DFT results

Zr3CuAl3Ge2 in P-62m, Ga substituting for Ge, 1 in 6
functional: DFT-PBEsol
substitution energy: 0.22 eV

Ba2Ta2O7 in Cmcm, Sr substituting for Ba (12-fold site), 1 in 8
functional: r2SCAN+D3(BJ)
substitution energy: -0.06 eV

V₂CuAl in P4/mmm, Ni incorporated on the Cu sublattice, 1 in 8
functional: DFT-HSE06
substitution energy: -0.40 eV

PdSe₂ in Pbca, Lu incorporated on the Pd sublattice, 1 in 8
functional: PET-MAD-S 1.6 (machine-learned potential)
substitution energy: -2.79 eV

CuAl₂O₄ in I4₁/amd, Au incorporated on the Cu sublattice, 1 in 4
functional: PET-OMat-S (machine-learned potential)
substitution energy: 2.83 eV

ZrTaMo2S8 in P-6m2, Se substituting for S (site 1 of 4), 1 in 32
functional: rev-vdW-DF2
substitution energy: 0.63 eV

MgTaPd₆ in P4/mmm, Cu incorporated on the Mg sublattice, 1 in 4
functional: DFT-r2SCAN
substitution energy: 1.80 eV

chalcopyrite CuGaTe₂, Pb incorporated on the Cu sublattice, under +2% of biaxial strain in the (001) plane, 1 in 8
functional: SevenNet-l3i5 (machine-learned potential)
substitution energy: 0.49 eV